1. amorphous InGaZnO_x (In/Ga/Zn molar ratio 1/3/2), O atom (bonded to 3 Ga; 2.75 Å from the defect) at interstitial H (charge -1; as H on metal; nearest metals In at 1.9 Å, Ga at 1.9 Å, Zn at 2.0 Å, Ga at 3.1 Å and Ga at 3.3 Å): r2SCAN (remark: not checked against measurements; a learned potential made the glass; usually not the lowest form at this charge; without the cell's charged background, about 0.2 eV higher per unit of positive charge; with the core hole its sign may differ) initial-state O 1s core-level binding energy shift relative to the O average in the defect-free film 0.26 eV, O 1s BE shift (initial state only, same atom, defective minus pristine) -0.48 eV
2. amorphous Ga-Zn oxide (Ga:Zn = 2:1), O atom (bonded to 2 Ga and 1 Zn; 3.59 Å from the defect) at an O vacancy (charge 0; the missing O was bonded to 2 Ga and 2 Zn; nearest metals Ga at 1.6 Å, Ga at 1.8 Å, Zn at 2.5 Å, Zn at 2.6 Å and Zn at 2.8 Å): r2SCAN (remark: not checked against measurements; a learned potential made the glass; with the core hole its sign may differ) initial-state O 1s core-level binding energy shift relative to the O average in the defect-free film -0.30 eV, O 1s BE shift (initial state only, same atom, defective minus pristine) 0.11 eV
3. amorphous InGaZnO_x (In/Ga/Zn molar ratio 2/1/3), O atom (bonded to 4 Zn; 3.36 Å from the defect) at interstitial H (charge -1; as a hydroxyl; nearest metals Zn at 2.5 Å, In at 2.7 Å, Zn at 2.7 Å, Zn at 2.8 Å and In at 3.1 Å): r2SCAN (remark: not checked against measurements; a learned potential made the glass; metals trap two of the electrons, and in HSE06 such forms are almost never as stable as charge +1; includes a lasting rearrangement of the glass; without the cell's charged background, about 0.2 eV higher per unit of positive charge; with the core hole its sign may differ) initial-state O 1s core-level binding energy shift relative to the O average in the defect-free film 0.71 eV, O 1s BE shift (initial state only, same atom, defective minus pristine) 0.41 eV
4. amorphous ternary oxide containing gallium and zinc in a mole ratio of 1 to 1, O atom (bonded to 1 Ga and 2 Zn; 3.24 Å from the defect) at an O vacancy (charge +2; the missing O was bonded to 2 Ga and 1 Zn; nearest metals Ga at 2.0 Å, Ga at 2.1 Å, Zn at 2.1 Å, Ga at 2.2 Å and Ga at 3.2 Å): r2SCAN (remark: not checked against measurements; a learned potential made the glass; includes a lasting rearrangement of the glass; without the cell's charged background, about 0.2 eV higher per unit of positive charge; with the core hole its sign may differ) initial-state O 1s core-level binding energy shift relative to the O average in the defect-free film -0.40 eV, O 1s BE shift (initial state only, same atom, defective minus pristine) -0.05 eV
5. amorphous In-Ga-Zn oxide (In:Ga:Zn = 4:1:1), O atom (bonded to 3 In and 1 Ga; to 2 In and 1 Ga without the defect; 3.03 Å from the defect) at interstitial H (charge -1; as a hydroxyl; nearest metals In at 2.5 Å, In at 2.7 Å, In at 2.8 Å, In at 3.2 Å and In at 3.3 Å): r2SCAN (remark: not checked against measurements; a learned potential made the glass; metals trap two of the electrons, and in HSE06 such forms are almost never as stable as charge +1; includes a lasting rearrangement of the glass; without the cell's charged background, about 0.2 eV higher per unit of positive charge; with the core hole its sign may differ) initial-state O 1s core-level binding energy shift relative to the O average in the defect-free film 0.35 eV, O 1s BE shift (initial state only, same atom, defective minus pristine) 0.37 eV
6. amorphous ternary oxide containing indium and gallium in a mole ratio of 3 to 1, O atom (bonded to 3 In; 3.45 Å from the defect) at an O vacancy holding one H (charge -1; as H on metal; the missing O was bonded to 3 In and 1 Ga; nearest metals In at 1.9 Å, In at 2.0 Å, Ga at 2.1 Å, In at 2.7 Å and Ga at 3.7 Å): r2SCAN (remark: not checked against measurements; a learned potential made the glass; it may ionize in a larger cell; metals trap two of the electrons, and in HSE06 such forms are almost never as stable as charge +1; without the cell's charged background, about 0.2 eV higher per unit of positive charge; with the core hole its sign may differ) initial-state O 1s core-level binding energy shift relative to the O average in the defect-free film -0.14 eV, O 1s BE shift (initial state only, same atom, defective minus pristine) 0.14 eV
7. amorphous In-Ga-Zn oxide (In:Ga:Zn = 3:1:1), O atom (bonded to 1 In, 1 Ga and 1 Zn; 3.49 Å from the defect) at an O vacancy with one H 3.6 Å away (charge -1; as H on metal; the missing O was bonded to 3 In; the metals nearest to the vacant site are Ga at 1.7 Å, In at 1.7 Å, In at 2.3 Å, In at 3.1 Å and In at 3.1 Å): r2SCAN (remark: not checked against measurements; a learned potential made the glass; it may ionize in a larger cell; metals trap two of the electrons, and in HSE06 such forms are almost never as stable as charge +1; without the cell's charged background, about 0.2 eV higher per unit of positive charge; with the core hole its sign may differ) initial-state O 1s core-level binding energy shift relative to the O average in the defect-free film -0.07 eV, O 1s BE shift (initial state only, same atom, defective minus pristine) -0.06 eV
8. amorphous InGaZnO_x (In/Ga/Zn molar ratio 3/2/1), O atom (bonded to 2 In and 2 Ga; 2.51 Å from the defect) at an O vacancy (charge +2; the missing O was bonded to 1 In, 2 Ga and 1 Zn; nearest metals In at 2.3 Å, Zn at 2.4 Å, Ga at 2.6 Å, Ga at 2.7 Å and Ga at 3.1 Å): r2SCAN (remark: not checked against measurements; a learned potential made the glass; without the cell's charged background, about 0.2 eV higher per unit of positive charge; with the core hole its sign may differ) initial-state O 1s core-level binding energy shift relative to the O average in the defect-free film 0.95 eV, O 1s BE shift (initial state only, same atom, defective minus pristine) 0.17 eV
9. amorphous ternary oxide containing indium and zinc in a mole ratio of 5 to 1, O atom (bonded to 3 In; to 4 In without the defect; 2.00 Å from the defect) at an O vacancy (charge 0; the missing O was bonded to 3 In; nearest metals In at 2.3 Å, In at 2.3 Å, In at 2.4 Å, In at 2.8 Å and In at 3.2 Å): r2SCAN (remark: not checked against measurements; a learned potential made the glass; with the core hole its sign may differ) initial-state O 1s core-level binding energy shift relative to the O average in the defect-free film -0.03 eV, O 1s BE shift (initial state only, same atom, defective minus pristine) -0.14 eV
10. amorphous ternary oxide containing indium and gallium in a mole ratio of 1 to 1, O atom (bonded to 3 Ga; 2.43 Å from the defect) at interstitial H (charge +1; as a hydroxyl; nearest metals Ga at 2.5 Å, In at 2.6 Å, Ga at 2.6 Å, Ga at 2.7 Å and In at 2.8 Å): r2SCAN (remark: not checked against measurements; a learned potential made the glass; includes a lasting rearrangement of the glass; without the cell's charged background, about 0.2 eV higher per unit of positive charge; with the core hole its sign may differ) initial-state O 1s core-level binding energy shift relative to the O average in the defect-free film 0.58 eV, O 1s BE shift (initial state only, same atom, defective minus pristine) -0.10 eV
11. amorphous ternary oxide containing indium and gallium in a mole ratio of 1 to 5, O atom (neighbours Ga at 1.80 Å (which has 4 O), Ga at 1.82 Å (3 O); 2.64 Å from the defect) at an O vacancy (charge 0; the missing O was bonded to 1 In and 2 Ga; nearest metals Ga at 1.3 Å, Ga at 1.8 Å, In at 2.4 Å, Ga at 3.3 Å and Ga at 3.6 Å): r2SCAN (remark: not checked against measurements; a learned potential made the glass; with the core hole its sign may differ) initial-state O 1s core-level binding energy shift relative to the O average in the defect-free film -1.02 eV, O 1s BE shift (initial state only, same atom, defective minus pristine) -0.56 eV
12. amorphous InGaZnO_x (In/Ga/Zn molar ratio 5/1/3), O atom (bonded to 2 In and 2 Zn; 2.65 Å from the defect) at an O vacancy holding two H (charge 0; as two H on metals; the missing O was bonded to 2 In, 1 Ga and 1 Zn; nearest metals Zn at 2.1 Å, Ga at 2.1 Å, In at 2.2 Å, In at 2.3 Å and In at 3.4 Å): r2SCAN (remark: not checked against measurements; a learned potential made the glass; with the core hole its sign may differ) initial-state O 1s core-level binding energy shift relative to the O average in the defect-free film -0.08 eV, O 1s BE shift (initial state only, same atom, defective minus pristine) -0.05 eV
13. amorphous ternary oxide containing gallium and zinc in a mole ratio of 1 to 2, O atom (bonded to 1 Ga and 3 Zn; 3.36 Å from the defect) at an O vacancy with one H 4.0 Å away (charge -1; as H on metal; the missing O was bonded to 1 Ga and 2 Zn; the metals nearest to the vacant site are Zn at 1.4 Å, Zn at 1.7 Å, Ga at 2.1 Å, Ga at 3.1 Å and Zn at 3.2 Å): r2SCAN (remark: not checked against measurements; a learned potential made the glass; metals trap two of the electrons, and in HSE06 such forms are almost never as stable as charge +1; without the cell's charged background, about 0.2 eV higher per unit of positive charge; with the core hole its sign may differ) initial-state O 1s core-level binding energy shift relative to the O average in the defect-free film -0.35 eV, O 1s BE shift (initial state only, same atom, defective minus pristine) 0.01 eV
14. amorphous In-Ga-Zn oxide (In:Ga:Zn = 5:1:6), O atom (bonded to 2 In and 2 Zn; 3.07 Å from the defect) at an O vacancy holding two H (charge 0; as two H on metals; the missing O was bonded to 4 Zn; nearest metals Zn at 1.9 Å, Zn at 1.9 Å, Zn at 1.9 Å, Zn at 2.2 Å and Ga at 3.5 Å): r2SCAN (remark: not checked against measurements; a learned potential made the glass; with the core hole its sign may differ) initial-state O 1s core-level binding energy shift relative to the O average in the defect-free film 0.07 eV, O 1s BE shift (initial state only, same atom, defective minus pristine) -0.07 eV
15. In2O3 (amorphous), O atom (bonded to 4 In; 3.07 Å from the defect) at interstitial H (charge -1; as H on metal; nearest metals In at 2.0 Å, In at 2.1 Å, In at 2.4 Å, In at 2.8 Å and In at 3.3 Å): r2SCAN (remark: not checked against measurements; a learned potential made the glass; usually not the lowest form at this charge; without the cell's charged background, about 0.2 eV higher per unit of positive charge; with the core hole its sign may differ) initial-state O 1s core-level binding energy shift relative to the O average in the defect-free film 0.15 eV, O 1s BE shift (initial state only, same atom, defective minus pristine) 0.15 eV
16. Ga2O3 (amorphous), O atom (bonded to 3 Ga; 3.79 Å from the defect) at interstitial H (charge +1; as a hydroxyl; nearest metals Ga at 2.4 Å, Ga at 2.5 Å, Ga at 2.8 Å, Ga at 3.0 Å and Ga at 3.1 Å): r2SCAN (remark: not checked against measurements; a learned potential made the glass; includes a lasting rearrangement of the glass; without the cell's charged background, about 0.2 eV higher per unit of positive charge; with the core hole its sign may differ) initial-state O 1s core-level binding energy shift relative to the O average in the defect-free film -0.69 eV, O 1s BE shift (initial state only, same atom, defective minus pristine) -0.10 eV
17. amorphous InGaZnO_x (In/Ga/Zn molar ratio 2/1/1), O atom (bonded to 2 In and 2 Ga; 2.38 Å from the defect) at an O vacancy holding one H (charge -1; as H on metal; the missing O was bonded to 1 In, 1 Ga and 1 Zn; nearest metals Zn at 1.5 Å, Ga at 1.8 Å, In at 2.0 Å, Ga at 2.7 Å and Zn at 3.5 Å): r2SCAN (remark: not checked against measurements; a learned potential made the glass; the structure isn't a minimum in HSE06; it may ionize in a larger cell; metals trap two of the electrons, and in HSE06 such forms are almost never as stable as charge +1; without the cell's charged background, about 0.2 eV higher per unit of positive charge; with the core hole its sign may differ) initial-state O 1s core-level binding energy shift relative to the O average in the defect-free film -0.63 eV, O 1s BE shift (initial state only, same atom, defective minus pristine) -0.52 eV
18. amorphous ternary oxide containing indium and gallium in a mole ratio of 1 to 2, O atom (bonded to 3 In and 1 Ga; 3.77 Å from the defect) at interstitial H (charge +1; as a hydroxyl; nearest metals Ga at 2.5 Å, Ga at 2.6 Å, Ga at 2.8 Å, Ga at 2.9 Å and In at 3.1 Å): r2SCAN (remark: not checked against measurements; a learned potential made the glass; includes a lasting rearrangement of the glass; without the cell's charged background, about 0.2 eV higher per unit of positive charge; with the core hole its sign may differ) initial-state O 1s core-level binding energy shift relative to the O average in the defect-free film 0.29 eV, O 1s BE shift (initial state only, same atom, defective minus pristine) 0.17 eV
19. amorphous ternary oxide containing indium and zinc in a mole ratio of 1 to 2, O atom (bonded to 1 In and 3 Zn; 2.62 Å from the defect) at an O vacancy (charge 0; the missing O was bonded to 1 In and 3 Zn; nearest metals Zn at 1.5 Å, Zn at 1.7 Å, Zn at 1.8 Å, In at 2.8 Å and In at 2.9 Å): r2SCAN (remark: not checked against measurements; a learned potential made the glass; with the core hole its sign may differ) initial-state O 1s core-level binding energy shift relative to the O average in the defect-free film 0.19 eV, O 1s BE shift (initial state only, same atom, defective minus pristine) 0.09 eV
20. amorphous ternary oxide containing indium and gallium in a mole ratio of 2 to 1, O atom (bonded to 1 In and 2 Ga; 2.95 Å from the defect) at interstitial H (charge +1; as a hydroxyl; nearest metals Ga at 2.3 Å, In at 2.4 Å, Ga at 2.6 Å, In at 3.0 Å and In at 3.4 Å): r2SCAN (remark: not checked against measurements; a learned potential made the glass; without the cell's charged background, about 0.2 eV higher per unit of positive charge; with the core hole its sign may differ) initial-state O 1s core-level binding energy shift relative to the O average in the defect-free film -0.51 eV, O 1s BE shift (initial state only, same atom, defective minus pristine) 0.00 eV
21. amorphous InGaZnO_x (In/Ga/Zn molar ratio 1/1/2), O atom (bonded to 2 In and 1 Zn; 3.36 Å from the defect) at an O vacancy holding one H (charge -1; as H on metal; the missing O was bonded to 2 In and 2 Zn; nearest metals Zn at 1.9 Å, In at 2.1 Å, Zn at 2.7 Å, In at 3.0 Å and Ga at 3.2 Å): r2SCAN (remark: not checked against measurements; a learned potential made the glass; metals trap two of the electrons, and in HSE06 such forms are almost never as stable as charge +1; without the cell's charged background, about 0.2 eV higher per unit of positive charge; with the core hole its sign may differ) initial-state O 1s core-level binding energy shift relative to the O average in the defect-free film -0.23 eV, O 1s BE shift (initial state only, same atom, defective minus pristine) 0.04 eV
22. amorphous InGaZnO_x (In/Ga/Zn molar ratio 2/1/2), O atom (bonded to 2 In and 1 Zn; 2.76 Å from the defect) at an O vacancy holding two H (charge +2; as one H on metal and a hydroxyl; the missing O was bonded to 1 In, 1 Ga and 1 Zn; nearest metals Ga at 1.7 Å, In at 2.3 Å, Zn at 2.4 Å, In at 3.3 Å and Zn at 3.4 Å): r2SCAN (remark: not checked against measurements; a learned potential made the glass; without the cell's charged background, about 0.2 eV higher per unit of positive charge; with the core hole its sign may differ) initial-state O 1s core-level binding energy shift relative to the O average in the defect-free film -0.07 eV, O 1s BE shift (initial state only, same atom, defective minus pristine) -0.18 eV
23. amorphous ternary oxide containing indium and zinc in a mole ratio of 1 to 1, O atom (of a hydroxyl; neighbours Zn at 2.06 Å (which has 5 O), Zn at 2.14 Å (6 O), In at 2.18 Å (6 O); H at 0.972 Å; 0.97 Å from the defect) at interstitial H (charge +1; as a hydroxyl; nearest metals Zn at 2.5 Å, Zn at 2.5 Å, Zn at 2.5 Å, In at 2.7 Å and In at 2.8 Å): r2SCAN (remark: not checked against measurements; a learned potential made the glass; includes a lasting rearrangement of the glass; without the cell's charged background, about 0.2 eV higher per unit of positive charge; with the core hole its sign may differ) initial-state O 1s core-level binding energy shift relative to the O average in the defect-free film 0.88 eV, O 1s BE shift (initial state only, same atom, defective minus pristine) 1.22 eV
24. amorphous ternary oxide containing indium and zinc in a mole ratio of 1 to 5, O atom (bonded to 4 Zn; 3.24 Å from the defect) at interstitial H (charge -1; as a hydroxyl; nearest metals Zn at 2.4 Å, Zn at 2.5 Å, Zn at 2.7 Å, Zn at 2.8 Å and Zn at 2.8 Å): r2SCAN (remark: not checked against measurements; a learned potential made the glass; it may ionize in a larger cell; metals trap two of the electrons, and in HSE06 such forms are almost never as stable as charge +1; without the cell's charged background, about 0.2 eV higher per unit of positive charge; with the core hole its sign may differ) initial-state O 1s core-level binding energy shift relative to the O average in the defect-free film -0.04 eV, O 1s BE shift (initial state only, same atom, defective minus pristine) 0.08 eV
25. amorphous ternary oxide containing gallium and zinc in a mole ratio of 1 to 5, O atom (bonded to 4 Zn; 3.50 Å from the defect) at interstitial H (charge -1; as H on metal; nearest metals Zn at 1.7 Å, Zn at 1.7 Å, Zn at 2.2 Å, Zn at 2.8 Å and Zn at 3.4 Å): r2SCAN (remark: not checked against measurements; a learned potential made the glass; usually not the lowest form at this charge; without the cell's charged background, about 0.2 eV higher per unit of positive charge; with the core hole its sign may differ) initial-state O 1s core-level binding energy shift relative to the O average in the defect-free film -0.02 eV, O 1s BE shift (initial state only, same atom, defective minus pristine) 0.03 eV
26. amorphous In-Ga-Zn oxide (In:Ga:Zn = 1:4:1), O atom (bonded to 2 Ga and 1 Zn; 3.68 Å from the defect) at interstitial H (charge +1; as a hydroxyl; nearest metals Ga at 2.4 Å, In at 2.7 Å, Ga at 3.0 Å, Zn at 3.1 Å and Ga at 3.4 Å): r2SCAN (remark: not checked against measurements; a learned potential made the glass; without the cell's charged background, about 0.2 eV higher per unit of positive charge; with the core hole its sign may differ) initial-state O 1s core-level binding energy shift relative to the O average in the defect-free film -0.33 eV, O 1s BE shift (initial state only, same atom, defective minus pristine) -0.02 eV
27. amorphous ternary oxide containing indium and zinc in a mole ratio of 2 to 1, O atom (bonded to 3 In; 3.04 Å from the defect) at an O vacancy holding one H (charge -1; as H on metal; the missing O was bonded to 3 In and 1 Zn; nearest metals In at 1.8 Å, In at 2.3 Å, Zn at 2.7 Å, In at 3.7 Å and In at 3.8 Å): r2SCAN (remark: not checked against measurements; a learned potential made the glass; it may ionize in a larger cell; metals trap two of the electrons, and in HSE06 such forms are almost never as stable as charge +1; without the cell's charged background, about 0.2 eV higher per unit of positive charge; with the core hole its sign may differ) initial-state O 1s core-level binding energy shift relative to the O average in the defect-free film -0.32 eV, O 1s BE shift (initial state only, same atom, defective minus pristine) -0.19 eV